HSE06 on r2SCAN geometries run on a-InGaZnO4 cooled at a rate of 3 × 10¹² K/s, O atom (bonded to 1 In, 1 Ga and 1 Zn at 1.88 to 2.12 Å), pristine, quenched model 5 (remark: such values missed their lab check; a learned potential made the glass) finished: quadrupole coupling C_Q of ¹⁷O = 4.31 MHz